First-principles data

Compound & Space group & Theory & Result \\
\hline
Hf2Si & I4/mcm & r2SCAN & plasma frequency 3.53 eV; rms Fermi velocity 4.73 ×10⁵ m/s; resistivity times mean free path 20.6 ×10⁻¹⁶ Ω m²; lowest plasma frequency 2.80 eV; highest plasma frequency 4.66 eV; resistivity times mean free path along best axis 12.3 ×10⁻¹⁶ Ω m² \\
Ca6Sr2P & Fm-3m & r2SCAN & plasma frequency 1.92 eV; rms Fermi velocity 2.84 ×10⁵ m/s; resistivity times mean free path 44.1 ×10⁻¹⁶ Ω m²; spin polarisation of current -78 % \\
Au2ScSr & P4/mmm & r2SCAN & plasma frequency 4.81 eV; rms Fermi velocity 5.05 ×10⁵ m/s; resistivity times mean free path 11.4 ×10⁻¹⁶ Ω m²; lowest plasma frequency 3.96 eV; highest plasma frequency 5.19 eV; resistivity times mean free path along best axis 10.1 ×10⁻¹⁶ Ω m² \\
Zr3TiGa2 & Cmmm & r2SCAN & plasma frequency 2.28 eV; rms Fermi velocity 2.43 ×10⁵ m/s; resistivity times mean free path 24.5 ×10⁻¹⁶ Ω m²; lowest plasma frequency 1.89 eV; highest plasma frequency 2.62 eV; resistivity times mean free path along best axis 18.7 ×10⁻¹⁶ Ω m² \\
KCuAm2Se4 & Cmcm & r2SCAN+rVV10 & plasma frequency 1.41 eV; rms Fermi velocity 1.79 ×10⁵ m/s; resistivity times mean free path 48.5 ×10⁻¹⁶ Ω m²; lowest plasma frequency 0.94 eV; highest plasma frequency 1.88 eV; resistivity times mean free path along best axis 30.6 ×10⁻¹⁶ Ω m² \\
GaZn2Sc & P4/mmm & r2SCAN & plasma frequency 6.34 eV; rms Fermi velocity 6.99 ×10⁵ m/s; resistivity times mean free path 9.33 ×10⁻¹⁶ Ω m²; lowest plasma frequency 6.20 eV; highest plasma frequency 6.59 eV; resistivity times mean free path along best axis 8.53 ×10⁻¹⁶ Ω m² \\
PdRhZr2 & Pmc2_1 & r2SCAN & plasma frequency 3.00 eV; rms Fermi velocity 2.91 ×10⁵ m/s; resistivity times mean free path 17.4 ×10⁻¹⁶ Ω m²; lowest plasma frequency 2.76 eV; highest plasma frequency 3.13 eV; resistivity times mean free path along best axis 15.8 ×10⁻¹⁶ Ω m² \\
Heusler GaVFe2 & - & r2SCAN & plasma frequency 3.12 eV; rms Fermi velocity 3.63 ×10⁵ m/s; resistivity times mean free path 19.4 ×10⁻¹⁶ Ω m² \\